Crystal; Space group; Functional; Result
monoclinic TlRb2CsBr4; P2/m; r2SCAN+rVV10 shifted to the HSE06 gap; "onset of direct absorption at 1 per μm 4.77 eV; calculated onset above band gap 0.08 eV; onset of direct absorption at 10 per μm 5.27 eV; direct absorption at 589 nm 0.00 per μm; efficiency of an ideal solar cell 0.5 μm thick by direct absorption 0.0 %"
RbAgCuF6; C2; r²SCAN; magnetic moment 0.00 μB/atom
rhombohedral CrNb3P6O24; R3; r2SCAN+U; elastic constant (C15) -0.8 GPa
tetragonal ZnPd6Sc; P4/mmm; r²SCAN; "interband ε2 (0.5 eV) 45; interband ε2 (0.75 eV) 40; interband ε2 (1 eV) 33; interband ε2 (1.25 eV) 24; interband ε2 (1.5 eV) 19; interband ε2 (2 eV) 24"
rhombohedral Ir3Sr; R-3m; r²SCAN; "width of hyperbolic range 0.00 eV; mean interband ε2 from 800 to 2500 nm 57"
IrBi4Br2; C2/m; r2SCAN+rVV10; "nearest neighbours (Ir–Bi) 2.78 Å; nearest neighbours (Bi–Bi) 2.89 Å; nearest neighbours (Bi–Br) 2.93 Å"
monoclinic LiFeS2O8; P21; HSE; calculated least direct gap 3.52 eV
monoclinic N2TeS2; C2/m; r2SCAN+rVV10; formation energy 0.05 eV/atom
hexagonal AlSc3N2; P63/mmc; r²SCAN; "wavelength (dip in reflectance) 700 nm; reflectance (dip in reflectance) 43 %"
orthorhombic Ga5Co6Zr; Cmmm; r²SCAN; largest spin moment within a sphere 0.93 μB
triclinic Sb2S3; P-1; r2SCAN+rVV10; "elastic constant (C45) -1.1 GPa; elastic constant (C46) -0.6 GPa; elastic constant (C56) -0.1 GPa"
monoclinic In3Cu7La2; P2/m; r²SCAN; "electrons per atom (filled shells, In 5s) 1.2; band centre from the Fermi level (filled shells, In 5s) -5.94 eV; electrons per atom (filled shells, In 5p) 2.5; band centre from the Fermi level (filled shells, In 5p) -2.79 eV"